Computed values

HfMoP2 [Imm2] | revTPSS | D(EF): 0.147 states/eV per atom
KBr (potassium bromide) [Fm-3m], on the lattice of KCl | PBEsol (remark: without LO-TO splitting) | highest phonon wavenumber at q = 0 (without LO–TO splitting): 154 cm⁻¹; vs experimental value: unstrained KBr (rock-salt, Fm-3m): zone-centre TO phonon = 113 cm⁻¹ (single crystal, from assignment of second-order Raman spectra)
cubic BaZrO3 [Pm-3m], -1.5% biaxial strain in the (001) plane | rigid-ion Morse (force field) | E_strained − E_unstrained: 9.318 meV/atom | direction-averaged in-plane stress σip (positive for tension): -7.006 GPa
CaCu5-type LaCo5 [P6/mmm], -1% biaxial strain in the (0001) plane | PBE | magnetic moment per atom: 1.1 μB/atom; vs experimental value: unstrained LaCo5 (CaCu5 type, P6/mmm): saturation moment per atom = 1.18 μB (4.2 K)
RuIr3Sn4 [R3] | PBEsol | mass per unit volume: 13.99 g/cm^3 | mean NN distance: 2.706 angstrom | cell length a: 7.271 angstrom | lattice parameter c: 8.967 angstrom | mean Ru-site bond distance (CN = 7): 2.747 angstrom
ordered In0.5Ga0.5N [P3m1], +4.5% biaxial strain in the (0001) plane, other dimensions held | PBEsol | E_strained − E_unstrained: 53.03 meV/atom | direction-averaged in-plane stress σip (positive for tension): 12.97 GPa
ordered Ge0.5Si2.5N4 [Pm], -0.8% biaxial strain in the (001) plane | PET-OMat-S (machine-learned potential) | E_strained − E_unstrained: 1.901 meV/atom | direction-averaged in-plane stress σip (positive for tension): -3.501 GPa
RbYS2 [R-3m], +2% biaxial strain in the (11-20) plane | PET-OMAD-S (machine-learned potential) | lowest q = 0 optical phonon frequency ν_opt (minus sign if imaginary): 67.34 cm⁻¹